| crystal | symmetry | method | main component V_zz of the EFG tensor at Ca [×10²¹ V/m²] | η_Q(Ca) | Ca NQCC (absolute value) [MHz] | highest Ca NQR frequency [MHz] | main component V_zz of the EFG tensor at V [×10²¹ V/m²] | η_Q(V) |
|---|---|---|---|---|---|---|---|---|
| CaV2O10P2 | Fdd2 | r²SCAN+U | 3.23 | 0.44 | 3.19 | 0.669 | -1.84 | 0.95 |